- orthorhombic perovskite AlO3Sc: r2SCAN+rVV10 theoretical density 4.32 g/cm³, ΔE vs. competing phases 4 meV atom⁻¹, energy of cohesion 6.94 eV per atom [experiment: density 4.28 g/cm³ (perovskite)]
- PdCu5Al2 (P-4m2): r2SCAN shear modulus 48 GPa, Young's modulus 131 GPa
- BaTiNb4O13 (Cmcm): r2SCANh computed min. direct gap 3.62 eV, computed SOC-corrected band gap 3.46 eV, theoretical density 5.04 g/cm³, ΔE vs. competing phases 18 meV atom⁻¹
- B4CaTa (P6/mmm, #191): r2SCAN ratio of the second-largest to the largest principal plasma energy 1, α_sol (flat surface) 50 %, T_vis (daylight, 10 nm thick film) 27 %, plasmonic figure of merit −ε′/ε″ at 633 nm 0.00, R at 633 nm 53 %, polarization-dependent reflectance difference (633 nm) 6 points
- Mo5Nb6Pt (Immm, #71): r2SCAN net magnetization 0.00 Bohr magnetons per atom
- Ca2LaIr (Cmcm): vdW-DF-cx theoretical density 5.71 g/cm³, ΔE vs. competing phases 13 meV atom⁻¹, total DOS at the Fermi energy 0.50 per eV per atom
- N2ZnZr (Pna2_1, #33): r2SCAN theoretical density 5.66 g/cm³, ΔE vs. competing phases 59 meV atom⁻¹, energy of cohesion 5.25 eV per atom
- HgMg2Se3 (Cc, #9): r2SCAN cell volume per atom 27.3 Å³ per atom
- RbIn3O5 (Pnma): r2SCAN net magnetization 0.00 Bohr magnetons per atom
- AgO6TaW (R3, #146): HSE06 computed energy band gap 3.34 eV
- CsTe4 (P2_1/c, #14): HSEsol net magnetization 0.00 Bohr magnetons per atom
- Cd3CrO6 (P-1, #2): r2SCAN+rVV10 bulk modulus B_0 89 GPa
- Ti4CN (Imma), (101) surface: r2SCAN surface energy σ 2.33 J/m²
- IrNiZr(110) surface (Imma, #74), no spin: r2SCAN surface energy σ 2.25 J/m²
- OsAs12O20 (I23): r2SCAN m*_DOS,e 3.33 m₀, density of states effective mass of holes m_dh 8.44 m₀, minimum interband spacing to the next-higher band over near-edge electron states 0.13 eV, smallest principal value of the conduction-band effective mass tensor 3.13 m₀, maximum directional electron effective mass 3.13 m₀, absolute CBM offset between spin channels 0.00 eV
- NO3Br (P212121): HSE06+D3 HSE06 maximum zone-center phonon frequency without the non-analytical term correction 1686 cm^-1, HSE06 intensity of the strongest IR band as a share of the total IR intensity 41 %, HSE06 I_IR of the most intense line 1426 km/mol per formula unit, ΣI_IR/V (all modes, HSE06) 41.38 km/mol per Å³, HSE06 frequency of the most intense IR mode 1298 cm^-1
- AgGdTe2 (P-42_1m, #113): r2SCAN (remark: without scattering by spins) κ_ph,a (300 K, r2SCAN BTE) 0.97 W m-1 K-1, BTE-calculated b-direction phonon thermal conductivity κ_ph at room temperature in r2SCAN 0.97 W m-1 K-1, c-axis phonon thermal conductivity κ_ph at room temperature (Boltzmann transport equation, r²SCAN meta-GGA) 1.00 W m-1 K-1, average LTC at room temperature excluding isotope scattering, from r2SCAN Boltzmann transport calculations 0.98 W m-1 K-1, lattice contribution to the thermal conductivity at room temperature, maximized over direction (Boltzmann equation, r2SCAN functional) 1.00 W m-1 K-1
- Ca3Zn (Cmcm, #63): r2SCAN, from the optical spectrum ω_p,intra 3.31 eV
- LiMg6 (P6_3/m, #176): r2SCAN cell volume per atom 22.1 Å³ per atom
- Br2Cu3Se(051) surface (Imm2, #44): r2SCAN surface energy σ 0.19 J/m²
- BeLi2O4Si (Pc, #7), temperature: 300, mass of: Be, mass: 40.0: Boltzmann equation in r2SCAN, with Be's mass set to 40 directionally averaged κ_L at room temperature from the r2SCAN phonon BTE with one element's mass altered 23.49 W m-1 K-1, largest eigenvalue of κ_lat (r2SCAN, phonon BTE, T = 300 K, one element's mass altered) 24.70 W m-1 K-1, lattice thermal conductivity along the least conductive direction at room temperature (BTE, r2SCAN, one element's atomic mass modified) 22.07 W m-1 K-1, κ_L,max/κ_L,min at room temperature (r²SCAN, BTE, mass of one element modified) 1.12, isotopically pure average lattice thermal conductivity at room temperature (r2SCAN, BTE, one element's mass changed) 23.70 W m-1 K-1, average phonon linewidth-to-frequency ratio at room temperature from the r2SCAN Boltzmann transport equation with the mass of one element modified 0.80 %
- pirquitasite (Ag2S4SnZn) (I-4, #82): HSE06 net magnetization 0.00 Bohr magnetons per atom
- K2Pd3S4 (Fddd, #70): r2SCAN+rVV10 cell volume per atom 22.7 Å³ per atom
- Hg4S3Te (R3m, #160): r2SCAN+rVV10 shear modulus 11 GPa, Young's modulus 31 GPa